PBEsol ΔSCF on r2SCAN+rVV10 geometries run on beta-Si3N4 (0001) (clean surface), surface Si atom (bonded to 3 N, and to N of the adsorbate; 0.2 Å below the adsorbate-free surface's top heavy atom; one of 2 alike) beside reacted Ta(NMe2)5 (split into C8H23N4Ta (on N and Si), H (on N) and C2H6N (on Si)), surface coverage 0.67 nm⁻² (remark: its lab check passed, but had no case like this; the surface is metastable, as it has a lower form; other products may be lower) finished: EB(Si 2p3/2) (adsorbate-free surface E_vac = 0, calibrated to one experimental line) = 107.01 eV, silicon 2p3/2 core-electron binding energy shift (ΔCEBE) from the same level in the substrate = 0.28 eV
RPBE ΔSCF on r2SCAN+rVV10 geometries run on bare C54-TiSi2(001), surface Si atom (bonded to 2 Si and 4 Ti, and to Ru of the adsorbate; level with the adsorbate-free surface's top heavy atom) beside intact adsorbed RuCp2, coverage 0.64 per nm² (remark: its lab check passed, but had no case like this; the thin slab distorts; the surface is metastable, as it has a lower form; partly dissociated, with a bond stretched by over 18%; a bond of the surface opens) finished: BE(Si 2p3/2) relative to the Fermi edge with single-line experimental calibration = 99.11 eV, silicon 2p3/2 core-electron binding energy shift (ΔCEBE) from the same level in the substrate = 0.03 eV
PBEsol ΔSCF on r2SCAN+rVV10 geometries run on pristine p(2×2)-reconstructed Ge(100) with buckled dimers, Si atom (in I2Si; bonded to 2 I, and to Ge of the surface) of reacted SiI4 (split into I2Si (on Ge) and 2 × I (on Ge)), surface coverage 0.78 nm⁻² (remark: its lab check passed, but had no case like this; other products may be lower) finished: EB(Si 2p3/2) (adsorbate-free surface E_vac = 0, calibrated to one experimental line) = 105.33 eV
r2SCAN ΔSCF on r2SCAN+rVV10 geometries run on bare (110)-oriented molybdenum surface, Si atom (bonded to 2 H and 2 N, and to 4 Mo of the surface) of intact adsorbed SiH2(NEt2)2, surface coverage 0.65 nm⁻² (remark: its lab check passed, but had no case like this; at best metastable, as a reacted form is lower) finished: BE(Si 2p3/2) relative to the Fermi edge with single-line experimental calibration = 100.70 eV
HSE06 ΔSCF on r2SCAN+rVV10 geometries run on (0001)-oriented wurtzite-phase ZnO, surface-hydroxylated to 5.6 bridging OH groups/nm², Si atom (in ClH2Si; bonded to 2 H and Cl, and to O of the surface) of reacted SiH2Cl2 (split into ClH2Si (on O) and Cl (on Zn)), surface coverage 0.92 nm⁻² (remark: its lab check passed, but had no case like this; the slab has an unscreened polarization field; the slab's own field lowers the top's lines by roughly 0.2 eV against the substrate's; other products may be lower) finished: EB(Si 2p3/2) (adsorbate-free surface E_vac = 0, calibrated to one experimental line) = 105.04 eV
PBEsol ΔSCF on r2SCAN+rVV10 geometries run on 2×1-reconstructed Si(100) slab with both atoms of every dimer singly F-terminated, Si atom (in SiH4, which has no bond to the surface; bonded to 4 H) of reacted Si2H6 (split into H4Si (with no bond to the surface) and FH2Si (with F from the slab, on Si)), surface coverage 0.85 nm⁻² (remark: its lab check passed, but had no case like this; other products may be lower) finished: EB(Si 2p3/2) (adsorbate-free surface E_vac = 0, calibrated to one experimental line) = 106.45 eV, silicon 2p3/2 core-electron binding energy shift (ΔCEBE) from the same level in the substrate = 0.82 eV
r2SCAN ΔSCF on r2SCAN+rVV10 geometries run on SiO2 (amorphous, dried, strained and exposed Si, free OH: 1.4/nm²), surface Si atom (bonded to 4 O, and to 2 N of the adsorbate; 1.2 Å below the adsorbate-free surface's top heavy atom) beside intact adsorbed Ta(NMe2)5, surface coverage 0.69 nm⁻² (remark: its lab check passed, but had no case like this; one small patch, and a learned potential made the glass; the surface is metastable, as it has a lower form; at best metastable, as a reacted form is lower) finished: EB(Si 2p3/2) (adsorbate-free surface E_vac = 0, calibrated to one experimental line) = 108.62 eV, silicon 2p3/2 core-electron binding energy shift (ΔCEBE) from the same level in the substrate = -0.19 eV, initial-state Si 2p3/2 chemical shift referenced to the substrate signal = 0.60 eV, final-state (screening) contribution to the Si 2p3/2 binding energy shift from the substrate line = -0.79 eV
PBEsol ΔSCF on r2SCAN+rVV10 geometries run on hydroxylated α-Al2O3(0001), with 15.3 bridging OH per nm², Si atom (in C2H7NSi; bonded to H and N, and to 2 O of the surface) of the adsorbed product of the step O-H* + O-SiH(NMe2)2* → (O)2SiH(NMe2)* + HNMe2 (earlier: SiH(NMe2)3 binds at O-H and loses NMe2 as HNMe2), coverage 0.73 per nm² (remark: its lab check passed, but had no case like this; the product may have lower forms) finished: EB(Si 2p3/2) (adsorbate-free surface E_vac = 0, calibrated to one experimental line) = 105.49 eV
PBEsol ΔSCF on r2SCAN+rVV10 geometries run on bare (001) surface of monoclinic HfO2, Si atom (bonded to 4 H, and to O and Hf of the surface) of intact adsorbed SiH4, surface coverage 0.95 nm⁻² (remark: its lab check passed, but had no case like this; the surface is metastable, as it has a lower form; at best metastable, as a reacted form is lower; a bond of the surface opens) finished: EB(Si 2p3/2) (adsorbate-free surface E_vac = 0, calibrated to one experimental line) = 107.14 eV
PBEsol ΔSCF on r2SCAN+rVV10 geometries run on Si0.5Ge0.5(100)-(2×1), with one H on each dimer atom, surface Si atom (bonded to 2 Si and Ge, and to Al of the adsorbate; level with the adsorbate-free surface's top heavy atom) beside the adsorbed product of the step Si-H* + AlMe2(OiPr) → Si-AlMe(OiPr)* + CH4, coverage 0.82 per nm² (remark: its lab check passed, but had no case like this; one random arrangement of the alloy; the product may have lower forms) finished: EB(Si 2p3/2) (adsorbate-free surface E_vac = 0, calibrated to one experimental line) = 103.85 eV, silicon 2p3/2 core-electron binding energy shift (ΔCEBE) from the same level in the substrate = -0.24 eV
PBEsol ΔSCF on r2SCAN+rVV10 geometries run on bare Ta(110), Si atom (in H3NSi3; bonded to H, N and Si, and to 3 Ta of the surface; one of 2 alike) of reacted trisilylamine (split into H3NSi3 (on Ta) and 6 × H (on Ta)), coverage 0.81 per nm² (remark: its lab check passed, but had no case like this; other products may be lower) finished: BE(Si 2p3/2) relative to the Fermi edge with single-line experimental calibration = 99.83 eV
HSE06 ΔSCF on r2SCAN+rVV10 geometries run on clean (10-10)-oriented AlN surface, Si atom (in H4Si2; bonded to 2 H and Si, and to N of the surface; one of 2 alike) of reacted Si2H6 (split into H4Si2 (on N) and 2 × H (on Al)), surface coverage 1.08 nm⁻² (remark: its lab check passed, but had no case like this; other products may be lower) finished: EB(Si 2p3/2) (adsorbate-free surface E_vac = 0, calibrated to one experimental line) = 106.24 eV
PBEsol ΔSCF on r2SCAN+rVV10 geometries run on CoSi2(111) (bare, Si-Co-Si termination), surface Si atom (bonded to 2 Co, and to O and Cl of the adsorbate; 0.7 Å above the adsorbate-free surface's top heavy atom) beside reacted MoOCl4 (split into Cl2MoO (on Co and Si), Cl (on Si) and Cl (on Co and Si)), surface coverage 0.91 nm⁻² (remark: its lab check passed, but had no case like this; other products may be lower) finished: BE(Si 2p3/2) relative to the Fermi edge with single-line experimental calibration = 100.26 eV, silicon 2p3/2 core-electron binding energy shift (ΔCEBE) from the same level in the substrate = 0.69 eV
r2SCAN ΔSCF on r2SCAN+rVV10 geometries run on pristine NiSi(010) in the Pnma setting with b as the smallest lattice parameter, surface Si atom (bonded to 4 Ni and Si, and to C of the adsorbate; level with the adsorbate-free surface's top heavy atom; one of 2 alike) beside intact adsorbed pyrrole, surface coverage 0.89 nm⁻² (remark: its lab check passed, but had no case like this; the thin slab distorts; the surface is metastable, as it has a lower form) finished: BE(Si 2p3/2) relative to the Fermi edge with single-line experimental calibration = 99.27 eV, silicon 2p3/2 core-electron binding energy shift (ΔCEBE) from the same level in the substrate = -0.30 eV, initial-state Si 2p3/2 chemical shift referenced to the substrate signal = -0.41 eV, final-state (screening) contribution to the Si 2p3/2 binding energy shift from the substrate line = 0.11 eV
RPBE ΔSCF on r2SCAN+rVV10 geometries run on TaN(100) (cubic, clean, distorted), Si atom (bonded to 3 Cl, and to Ta of the surface) of intact adsorbed Si2Cl6, surface coverage 0.65 nm⁻² (remark: its lab check passed, but had no case like this; the thin slab distorts; the surface is metastable, as it has a lower form; partly dissociated, with a bond stretched by over 18%; the slab is probably too thin, so it may be 0.4 eV off) finished: BE(Si 2p3/2) relative to the Fermi edge with single-line experimental calibration = 101.90 eV
r2SCAN ΔSCF on r2SCAN+rVV10 geometries run on (0001)-oriented 4H-SiC with all top-layer Si atoms capped 1:1 by H, surface Si atom (bonded to 3 C, and to F of the adsorbate; 0.1 Å below the adsorbate-free surface's top heavy atom) beside reacted F2 (split into F (on Si) and HF (with H from the slab, with no bond to the surface)), surface coverage 1.02 nm⁻² (remark: other products may be lower) finished: EB(Si 2p3/2) (adsorbate-free surface E_vac = 0, calibrated to one experimental line) = 106.46 eV, silicon 2p3/2 core-electron binding energy shift (ΔCEBE) from the same level in the substrate = 0.83 eV, initial-state Si 2p3/2 chemical shift referenced to the substrate signal = 0.43 eV, final-state (screening) contribution to the Si 2p3/2 binding energy shift from the substrate line = 0.40 eV